Calculated properties

Task: estimate the RPBE//r2SCAN+rVV10 result for the ligand transfer F* + AlCl(CH3)2 → Cl* + AlF(CH3)2, which hands Cl to a top Ga atom (originally bonded to 6 F) on GaF3(01-12) at its sixfold site (2.01 nm² cell) (remark: r2SCAN+rVV10 missed its lab check on barriers; a higher saddle may lie on the way; a lower path may exist).
Answer: E_a from the initial state of the path 0.98 eV, transition state energy with respect to the separated reactants -0.07 eV, E_TS − E_products(ads) 1.58 eV and effective activation energy E_a,eff (largest uphill climb from any state to a later one, desorption included) 1.31 eV

Q: What does rev-vdW-DF2//r2SCAN+rVV10 give for the reaction O-H* + Hf(MeCp)2Me(OMe) → O-Hf(MeCp)2(OMe)* + CH4 (Hf(MeCp)2Me(OMe) = methoxo(methyl)bis(methylcyclopentadienyl)hafnium) at a full inhibitor layer of acetic acid (bound by AcOH + OH* → C2H3O2* + H2O; 6.7 per nm²), less one molecule per cell, on amorphous HfO2 with 6.7 OH per nm² (1.19 nm² cell) (remark: not checked against measurements; a lower path may exist; a spectator ligand has slipped on or left its metal; a surface atom is drawn up, over an unknown barrier; an unconfirmed saddle; one patch of a glass that a learned potential made)?
A: The E_TS relative to the separated reactants is 1.19 eV, the activation barrier from the adsorbed state is 1.88 eV and the ΔE‡ shift of the TS level by the inhibitor (inhibited − uninhibited, best site on each) is 1.59 eV.

Task: estimate the PBEsol (partly with r2SCAN force constants) + T-matrix and Boltzmann transport result for a Zr_Al center in AlN (charge +1, no free-carrier scattering, 1e20 defects/cm³) (remark: the same calculation in r2SCAN missed its lab check on dopants that give free carriers; the defect's scattering is probably a little low).
Answer: average phonon-defect scattering rate at 2 THz 2.1 ns⁻¹, average phonon-defect scattering rate at 3 THz 29 ns⁻¹, average phonon-defect scattering rate at 4 THz 250 ns⁻¹, average phonon-defect scattering rate at 6 THz 120 ns⁻¹, average phonon-defect scattering rate at 8 THz 84 ns⁻¹ and average phonon-defect scattering rate at 12 THz 57 ns⁻¹

Q: What does scalar-relativistic Hartree-Fock give for the Ga + Y system (two neutral atoms in free space) (lowest electronic state found, classical scattering by the repulsive part of the potential, by centre-of-mass energy) (remark: not checked against measurements)?
A: The σ_m at 100 eV is 4.39 Å², the σ_m at 300 eV is 2.61 Å², the σ_m at 1000 eV is 1.42 Å² and the σ_m at 3000 eV is 0.753 Å².

Q: What does harmonic transition-state theory on r2SCAN+rVV10//rev-vdW-DF2 give for the reaction Ru(chd)(CO)3* + O* → Ru(cyclo[CH2CHCHCHCHCH])(CO)3* + OH* on Ru(0001) precovered with 5.0 O per nm² (1.59 nm² cell, chd: 1,3-cyclohexadiene) (remark: the same calculation in rev-vdW-DF2 missed its lab check on clean surfaces' barriers; may be too fast, as any rise to the separated fragments isn't counted)?
A: The base-10 logarithm of the per-site forward rate constant in s⁻¹ at 200 °C and unit coverages is -2.1, the base-10 logarithm of the per-site forward rate constant in s⁻¹ at 300 °C and unit coverages is 0.8 and the base-10 logarithm of the per-site forward rate constant in s⁻¹ at 400 °C and unit coverages is 2.9.

Task: estimate the rev-vdW-DF2 result for the reaction Al(CH3CH(CH2)CH3)3(g) + IrH(PF3)4(g) → IrAl(s) + 3 CH3C(CH2)CH3(g) + 4 PF3(g) + 2 H2(g) (remark: this method missed its lab check, putting depositions too far uphill).
Answer: electronic energy of reaction 2.22 eV, reaction free energy at 200 °C with each gas at 1 bar -3.50 eV, reaction free energy at 300 °C with each gas at 1 bar -4.54 eV and reaction free energy at 400 °C with each gas at 1 bar -5.58 eV

Q: What does r²SCAN give for regular Si-Si bond near the SiO2/Si(001) interface (0.2 Å into the amorphous SiO2 from interface 2, at a site bonded to 1 O + 3 Si, Fermi level at the VBM of Si) (remark: one site in one model; not checked against measurements)?
A: The formation energy relative to the as-built neutral site at charge 0 is 0.00 eV.

Q: What does HSE give for the F_O-H_i associate in quartz (SiO2) (P3221, no. 154) (charge +1, spin 1/2, about C1 symmetry, nucleus: O with 2 Si at 1.61 to 1.62 Å, 2.32 Å from the atom with the most spin) (remark: this charge is never the stable one)?
A: The p-projected spin magnetization within the atom's PAW sphere is 0.019 electrons.

Task: estimate the LDA result for polar orthorhombic (Pca21) ZrO2 with Sr on 3.12% of the cation sites and compensating vacancies on 1.56% of the O sites (clamped to the polar phase's (001) plane at -2% biaxial strain, in its own lowest orientation, one quasi-random Zr31SrO63 cell) (remark: not checked against measurements).
Answer: pseudocubic short-axis length 4.921 angstrom, median of the three pseudocubic lattice parameters 5.118 angstrom and longest pseudocubic axis 5.245 angstrom

Task: estimate the r2SCAN with HSE06 band edges result for Sb on Si's site in beta-MoSi2 (P6222) (remark: a further charge may be stable; this method missed its lab check).
Answer: maximum stable charge state 1 e and minimum stable charge q_min 0.00 e

Q: What does r2SCAN ΔSCF on r2SCAN+rVV10 geometries give for a surface Ir atom (bonded to 2 H and 9 Ir; 0.1 Å above the adsorbate-free surface's top heavy atom) beside reacted H2 (split into 2 × H (on Ir)) on adsorbate-free Ir(111) (coverage 0.98 per nm²) (remark: other products may be lower)?
A: The binding energy E_b of the iridium 4f7/2 level with respect to the Fermi energy after calibration to one experimental line is 60.34 eV, the Ir 4f7/2 CLS relative to the substrate component is -0.47 eV, the initial-state contribution to the Ir 4f7/2 core-level shift relative to the substrate peak is -0.49 eV and the Ir 4f7/2 final-state shift vs. the substrate line is 0.02 eV.

Q: What does r2SCAN+rVV10 give for polar orthorhombic (Pca21) HfO2 with Lu on 18.8% of the cation sites and compensating vacancies on 4.69% of the O sites (stress-free, one quasi-random Hf26Lu6O61 cell, uniform polarization reversal with the polar and spacer layers swapping roles) (remark: the polar phase is strongly distorted; a more distorted form of the stress-free polar phase is lower)?
A: The mean anion displacement relative to the cations is 0.384 angstrom and the effective charge of an anion over its travel is -1.98 e.

Task: estimate the GGA-PBEsol result for interstitial F at the coincidence interface of tetragonal WSi2(110) with N-terminated TiN(111) (one solute atom per 0.71 nm², matched at 4:9 surface cells, rotated by 0.2°, TiN strained by 1.2% and 0.4%) (remark: the same calculation in r2SCAN missed its lab check; an idealized interface, with no sites tried inside the TiN).
Answer: Δ(2γ_int) per solute atom in the Rice-Wang model, solute on the TiN fracture surface (negative = embrittling) -0.40 eV

Q: What does r2SCAN on r2SCAN+rVV10 geometries give for a C atom (bonded to H, 2 C and Ru, and to Ti of the surface; C-C 1.44 Å, C-Ru 2.22 Å, C-surface Ti 2.52 Å) of intact adsorbed RuCp2 on clean (001)-oriented C54 TiSi2 surface (coverage 0.64 per nm²) (remark: the thin slab distorts; the surface is metastable, as it has a lower form; partly dissociated, with a bond stretched by over 18%)?
A: The ground-state Bader charge of C is -0.34 e, the Bader charge on C in the core-hole state, including the charge of the hole is -1.28 e and the number of electrons gained by the adsorbate on core-hole formation from Bader analysis, which overestimates the charge transfer is 0.71.

Q: What does HSE06 on r2SCAN geometries give for an O atom (of a hydroxyl; neighbours Ga at 1.92 Å (which has 5 O), Ga at 1.99 Å (6 O); H at 0.972 Å; 0.97 Å from the defect) at interstitial H (charge -1; as a hydroxyl; nearest metals Ga at 2.3 Å, Ga at 2.5 Å, Ga at 2.6 Å, Ga at 2.9 Å and Ga at 3.2 Å) in Ga2O3 (amorphous) (remark: such values missed their lab check; a learned potential made the glass; metals trap two of the electrons, and in HSE06 such forms are almost never as stable as charge +1; includes a lasting rearrangement of the glass)?
A: The ¹⁷O QCC (C_Q) is -6.83 MHz and the asymmetry parameter η of the electric field gradient tensor is 0.53.

Q: What does r²SCAN give for LiNbO3 (R3c, no. 161) (LiNbO3-type structure, in shear on (01-12) along [0-111], other stresses relaxed)?
A: The bond distance r_Nb–O (bond with the largest elongation, shear strain 0%) is 2.135 angstrom, the bond distance r_Nb–O (bond with the largest elongation, shear strain 1.4%) is 2.144 angstrom, the bond distance r_Nb–O (bond with the largest elongation, shear strain 3.5%) is 2.162 angstrom, the bond distance r_Nb–O (bond with the largest elongation, shear strain 7%) is 2.209 angstrom, the bond distance r_Nb–O (bond with the largest elongation, shear strain 10.5%) is 2.276 angstrom and the bond distance r_Nb–O (bond with the largest elongation, shear strain 14%) is 2.370 angstrom.

Q: What does r²SCAN give for the Hf_In-V_In associate in InGaZnO4 (P2/m, no. 10) (Ga and Zn ordered in rows, charge -2, on the In site with 6 O at 2.15 to 2.21 Å and the In site with 6 O at 2.17 to 2.23 Å, atom: O with 1 Zn at 1.92 Å, 1 Hf at 1.97 Å and 1 In at 2.13 Å, 2.0 Å from the defect)?
A: The ground-state Bader charge of O is -1.27 e and the Bader charge difference Δq of O (defective minus pristine crystal) is 0.01 e.

Task: estimate the optB88-vdW//rev-vdW-DF2 result for the reaction SiH2Cl* → SiHCl* + H* on Ru/Si-terminated CsCl-type RuSi(110) (remark: the same calculation in rev-vdW-DF2 missed its lab check).
Answer: activation energy from the adsorbed reactant 0.55 eV

Q: What does transition-state theory on rev-vdW-DF2//r2SCAN+rVV10 give for the reaction pyridine → C5H5N* (in which the surface's Si-Si bond parts) on Si(100)-(2×1):H with one H per dimer atom (1.18 nm² cell, gas at 10 Pa) (remark: this method missed its lab check on sticking probabilities)?
A: The Arrhenius activation energy at 250 °C, relative to the adsorbed state is 0.81 eV, the decadic logarithm of the rate coefficient in s⁻¹ for reaction out of the adsorbed state at 250 °C is 3.7, the log10(k_rev/s⁻¹) at 250 °C is 7.1 and the log10 of the forward turnover frequency in s⁻¹ at 250 °C, neglecting the reverse reaction is -6.0.

Task: estimate the ωB97M-V//ωB97X-D3(BJ) result for the gas-phase abstraction AlF3 + SiCl3 → AlF2 + SiCl3F.
Answer: molar reaction enthalpy Δ_rH at T = 298 K -0.5 kJ mol⁻¹, Gibbs free energy of reaction at 100 °C and 1 bar -0.3 kJ mol⁻¹, Gibbs free energy of reaction at 200 °C and 1 bar -0.2 kJ mol⁻¹, Gibbs free energy of reaction at 300 °C and 1 bar -0.1 kJ mol⁻¹ and Gibbs free energy of reaction at 400 °C and 1 bar 0.0 kJ mol⁻¹

Q: What does ωB97X-D3(BJ) give for the gas-phase reaction RuO4 + cyclo[NHSiH2NHSiH2] → RuO3(cyclo[NSiH2NHSiH2])(OH) (second reactant: a molecular model of a silazane ring of two Si; surface modeled: silicon nitride) (remark: a structure keeps a stray imaginary mode)?
A: The bond distance d(H–N) (reactant 2, reacting bond) is 1.00 angstrom and the H–N Mayer bond order in the second reactant (reacting bond) is 0.96.

Q: What does HISS give for F_O in amorphous In-Ga-Zn-O (In:Ga:Zn = 2:3:1) (remark: a learned potential made the glass; not checked against measurements; some of its traps are shallow in r2SCAN, and may ionise in a larger cell)?
A: The spread (1σ) of the +1/-1 defect transition level over sites is 0.44 eV.

Task: estimate the ωB97M-V/C-PCM//B3LYP-D4 result for the aqueous-phase reaction of H2O with GeF3-GeH3 (Ge cluster model) that breaks the Ge-Ge bond (3 further explicit waters, in pure water, associative path) (remark: this method missed its lab check; ωB97M-V's barriers for Ge and SiGe are far above those from measured etch rates).
Answer: free energy of activation ΔG_act (25 °C, max. rise from reactants or any prior minimum) 195.4 kJ mol⁻¹ and per-bond log10 TST rate (rate in s⁻¹) in water alone at T = 25 °C -21.4

Task: estimate the r2SCAN+rVV10 on rescaled r2SCAN geometries result for interstitial S in Rh (Fm-3m) (under 1 bar of S2, if no compound forms) (remark: not checked against measurements).
Answer: log10 of the sulfur solubility (atoms per host atom) at 100 °C -22.6, log10 of the sulfur solubility (atoms per host atom) at 400 °C -14.9 and log10 of the sulfur solubility (atoms per host atom) at 800 °C -11.3